RPBE//rev-vdW-DF2 predicts that the surface step SiCl3OC(CH3)(CHC(CH3)(O))* → acac* + SiCl3* on the Co/Si-terminated CoSi2(110) surface (acac: acetylacetonate) (remark: only an estimate, as no saddle converged) has an energy of the activated complex relative to the reactant in the gas phase of 0.87 eV.
r²SCAN with semicore states gives an O atom (bonded to 2 In and 2 Zn at 1.98 to 2.19 Å) in amorphous In-Zn oxide (In:Zn = 1:1) (defect-free, quenched sample 6) (remark: such values missed their lab check; a learned potential made the glass) a ¹⁷O quadrupole coupling constant (C_Q) of 2.71 MHz.
r²SCAN+rVV10 gives centrosymmetric orthorhombic (Pbcn) HfO2 with Al dopants on 3.12% and V dopants on 3.12% of the metal sites (0 GPa, Hf30AlVO64 quasirandom supercell, single configuration) an O effective coordination number of 2.8 and a mean bond length around O of 2.059 angstrom.
r²SCAN+rVV10 predicts that the Bi_5 cluster on a 1T-PtSe2 monolayer (non-reacted adsorption configuration) (remark: this method missed its lab check) has a flat-lying to heaped or upright conversion energy of -1.09 eV.
r²SCAN+rVV10 predicts that PH3 adsorbed on the Cu(100)-c(2×2)-Cl adlayer surface (θ_Cl = 0.5 ML, 4-fold hollow sites) (coverage 0.99 × 10¹⁴ cm⁻², molecular state) has a deformation energy of the substrate of 0.00 eV, a deformation energy of the adsorbate of 0.00 eV, an interaction energy between the deformed adsorbate and the deformed surface of -0.17 eV, a nonlocal dispersion component of E_ads of -0.12 eV, a ZPE change on adsorption of 0.02 eV and a maximum harmonic frequency of the adsorbate of 2402 cm^-1.
G0W0@ωB97X-D3(BJ)//ωB97X-D3(BJ) gives gaseous Se(NH2)(NEtMe) (name: amido(ethylmethylamido)selenium) (remark: not checked against measurements) a binding energy of occupied level 14 counted down from the HOMO, degenerate levels counted once of 21.0 eV, a binding energy of occupied level 15 counted down from the HOMO, degenerate levels counted once of 22.1 eV, a binding energy of occupied level 16 counted down from the HOMO, degenerate levels counted once of 24.0 eV, a binding energy of occupied level 17 counted down from the HOMO, degenerate levels counted once of 27.0 eV and a binding energy of occupied level 18 counted down from the HOMO, degenerate levels counted once of 28.2 eV.
LAK on r²SCAN geometries gives an In atom (bonded to 5 O at 2.04 to 2.19 Å) in amorphous In-Ga oxide (In:Ga = 3:1) (defect-free, quenched sample 5) (remark: such values missed their lab check, which had only other elements; a learned potential made the glass; the sign means little, as η is near 1) a ¹¹⁵In nuclear quadrupole coupling constant (C_Q) of 180 MHz.
r²SCAN+rVV10 predicts that a surface Zr atom (bonded to 8 O; 1.9 Å below the adsorbate-free surface's top heavy atom) beside intact adsorbed SiMe3(OEt) on OH-terminated m-ZrO2(-111) (4.5 bridging OH nm⁻²) (surface coverage 0.75 nm⁻²) (remark: a bond of the surface opens) has a distance from Zr to its nearest bonded O neighbour of 2.06 angstrom and a maximum bond distance r_max(Zr–O) of 2.36 angstrom.